DFT results

ikunolite (Bi4S3) (space group R-3m), (0001) surface; r²SCAN+D4; specific surface energy: 0.16 J m-2
sodium palladium sulfide (Na2PdS2) (space group Cmc21, No. 36), (021) surface; r²SCAN+rVV10; specific surface energy: 0.55 J m-2
sodium strontium bromide (NaSrBr3) (space group R-3, No. 148), (01-12) surface; r2SCAN meta-GGA; specific surface energy: 0.21 J m-2
sodium aluminum telluride (NaAlTe2) (space group I4/mcm, No. 140), (110) surface; r²SCAN+rVV10 (remark: may be polar); specific surface energy: 0.79 J m-2
tetrafluorobenzoquinone (C6O2F4) (space group P21/c, No. 14), (102) surface; r²SCAN+rVV10; specific surface energy: 0.15 J m-2
RbNaPbO3 (space group Cmcm), (101) surface; r2SCAN meta-GGA; specific surface energy: 0.58 J m-2
chalcopyrite CdSnP2 (space group I-42d), (103) surface; r²SCAN+rVV10; specific surface energy: 0.84 J m-2
strontium copper oxide (SrCu2O2) (space group I41/amd, No. 141), (103) surface; r2SCAN meta-GGA; specific surface energy: 0.91 J m-2
cobalt vanadium selenide (CoV2Se4) (space group C2/m, No. 12), (20-1) surface; r2SCAN meta-GGA; specific surface energy: 0.36 J m-2
Y-Pd-Au compound YPd4Au3 (space group Pmma, No. 51), (100) surface; r2SCAN meta-GGA; specific surface energy: 1.22 J m-2
C4H4N2 (space group Pnnm), (201) surface; r²SCAN+rVV10; specific surface energy: 0.15 J m-2
ScTe (space group P63/mmc), (10-11) surface; r2SCAN meta-GGA; specific surface energy: 0.65 J m-2
Ta3Pd7Au2 (space group I4/mmm), (116) surface; r2SCAN meta-GGA; specific surface energy: 1.88 J m-2
magnesium molybdenum nitride (MgMoN2) (space group P63/mmc, No. 194), (10-14) surface; r2SCAN meta-GGA; specific surface energy: 2.86 J m-2
Ba3Sb2P (11-21) (space group P-62m, No. 189); r2SCAN meta-GGA (remark: may be polar); specific surface energy: 0.59 J m-2
L12 Ni3Pt (111); r2SCAN meta-GGA; specific surface energy: 1.86 J m-2
ordered Hf1.5Zr0.5C (0001) (space group R-3m, No. 166); r2SCAN meta-GGA; specific surface energy: 2.43 J m-2
La-Pd-Zn-Al compound LaPd2ZnAl (space group P4/nmm, No. 129), (100) surface; r2SCAN meta-GGA; specific surface energy: 1.16 J m-2
SbTeBr (01-13) (space group P3m1, No. 156); r²SCAN+rVV10 (remark: may be polar); specific surface energy: 0.36 J m-2
zirconium titanium oxide (ZrTi2O6) (space group P1, No. 1), (113) surface; r²SCAN+U; specific surface energy: 1.20 J m-2
BaSrSiS4 (space group P21/m), (001) surface; r²SCAN+rVV10; specific surface energy: 0.54 J m-2
manganous sulfide (MnS) (space group P63/mmc, No. 194), (21-30) surface; r2SCAN meta-GGA; specific surface energy: 0.67 J m-2
mercury beryllium sulfide (Hg3BeS4) (space group I-42m, No. 121), (001) surface; r2SCAN meta-GGA; specific surface energy: 0.29 J m-2
vanadium iridium boride (V2IrB2) (space group Pnnm, No. 58), (210) surface; r2SCAN meta-GGA; specific surface energy: 3.30 J m-2
InGaAlSb3 (space group Imm2), (100) surface; r²SCAN+rVV10; specific surface energy: 0.65 J m-2
gadolinium cadmium selenide (Gd2CdSe4) (space group Fd-3m, No. 227), (310) surface; r2SCAN meta-GGA; specific surface energy: 0.60 J m-2
barium indium telluride (BaIn4Te7) (space group Pmn21, No. 31), (010) surface; r2SCAN meta-GGA; specific surface energy: 0.35 J m-2
B2 MnRh (211); r2SCAN meta-GGA; specific surface energy: 2.19 J m-2
molybdenum silicide (Mo3Si4) (space group I4/mmm, No. 139), (110) surface; r2SCAN meta-GGA; specific surface energy: 2.18 J m-2
iron aluminum silicide (Fe3Al2Si4) (space group Cmcm, No. 63), (130) surface, spin-unpolarized; r2SCAN meta-GGA; specific surface energy: 2.19 J m-2
Ca3As2P (space group P-62m), (10-12) surface; r2SCAN meta-GGA; specific surface energy: 0.95 J m-2
manganese fluoride (Mn7F16) (space group R-3, No. 148), (02-21) surface; r²SCAN+U; specific surface energy: 0.55 J m-2